Computed values

* BaMg6Ag2 [P4/mmm], neutral Mg antisite on the Ag site, supercell size: 36 atoms, reference: pure elements: DFT (LDA) (remark: doubtful: it includes the strain energy of another functional's geometry) formation energy 0.28 eV
* ZrAuIn [P63/mmc], (11-20) facet, 9.6 Å thick film: r²SCAN+SOC (remark: doubtful: it includes the strain energy of another functional's geometry) surface energy per unit area 1.22 J/m2
* YbCu2 [P63/mmc], Pd-for-Cu substitution (site 1 of 2), 1 in every 24 substituted: DFT-PBEsol energy of substitution -1.02 eV
* rhombohedral BaTiO3 [R3m], Lu substituting for Ba, 1 in 9: DFT (r2SCAN) cell parameter a 5.657 Å, c 6.949 Å, relative change in mean atomic volume -0.960 %
* AgIn4 [I4/m], (110) surface, 9.8 Å film: hybrid DFT (HSE06) (remark: doubtful: it includes the strain energy of another functional's geometry) surface energy per unit area 0.36 J/m2
* Sr2ScRuO6 [R-3], F-for-O substitution, 1 in every 18 substituted: SOGGA (remark: not the ground state; doubtful: the moment doesn't fit the electron count, so bands are partly filled on this k-mesh) net spin magnetic moment per cell 5.485 μ_B, maximum local spin moment 1.708 μ_B
* Pt5In [Cmmm]: hybrid DFT (HSE06) (remark: doubtful: it includes the strain energy of another functional's geometry) formation energy per atom -0.35 eV/atom
* Pb3Sn2S4Se [I4mm], (110) facet, 11.7 Å thick film: DFT (LDA) electron affinity χ 3.67 eV
* Mo4NiCuAl10 [Pmmm]: r²SCAN+rVV10 near-Fermi-level density of states (DOS, window half-width ≈ 0.4 eV) 0.420 states/eV per atom
* Ni2Fe2Pd3 [Cm]: hybrid DFT (HSE06) calculated Eg 0.00 eV
* In4Ga4Se7Te [P1], neutral Ga vacancy defect (site 2 of 4), supercell size: 32 atoms, reference: pure elements: MS-PBEl (remark: doubtful: it includes the strain energy of another functional's geometry) formation energy 1.96 eV
* BaSn2Te3 [Pmc21]: hybrid DFT (HSE06) formation energy per atom -0.81 eV/atom
* GaAl4N5 [I-4]: DFT (LDA) (remark: doubtful) me* 0.37 m0
* BaSrSe2O6 [R-3], Sb substituting for Se, 1 in 8: r²SCAN+D3(BJ)-ATM (remark: doubtful: the result may have an error that comes from the set-up or the analysis) maximum local spin moment 0.154 μ_B
* Ba6Au3As2P [Immm]: PET-OMat-S+D3(BJ) (machine-learned potential) polycrystalline shear wave velocity 1.720 km/s, θD from elastic constants 181.7 K
* gillardite (H6Cu3NiO6Cl2), neutral O self-interstitial, supercell size: 36 atoms, reference: pure elements: DFT (r2SCAN) formation energy 1.22 eV
* HfMoSb4 [Cm], (010) facet, 9.0 Å thick film: DFT (LDA) (remark: doubtful: it includes the strain energy of another functional's geometry) surface energy per unit area 1.48 J/m2
* RbBi2Br7 [P-1], (100) facet, 14.7 Å thick film: DFT (r2SCAN) calculated direct gap Eg,dir 2.772 eV
* rock salt SnSe, (110) facet, 12.6 Å thick film: DFT-PBEsol surface energy per unit area 0.36 J/m2
* LaRhGeO [P4/nmm], (100) surface, 4.1 Å film: DFT-PBEsol surface energy per unit area 1.23 J/m2
* Ca3MgO8 [R-3]: DFT-PBEsol formation energy per atom -1.96 eV/atom
* Ta2NbAl9 [I4/mmm], Fe-for-Al substitution (site 4 of 4), 1 in every 36 substituted: hybrid DFT (HSE06) near-Fermi-level density of states (DOS, window half-width ≈ 0.4 eV) 0.158 states/eV per atom, degree of spin polarisation around EF -4.80 %, net spin magnetic moment per cell 4.217 μ_B, maximum local spin moment 3.469 μ_B
* CoRhZnB [P21]: PET-OMat-S (machine-learned potential) excess enthalpy over a mechanical mixture of Cmcm Rh2ZnB and Cmcm Co2ZnB 32.38 meV atom⁻¹
* SrScSn [P4/nmm], (100) facet, 9.5 Å thick film: DFT (LDA) near-Fermi-level density of states (DOS, window half-width ≈ 0.2 eV) 1.412 states/eV per atom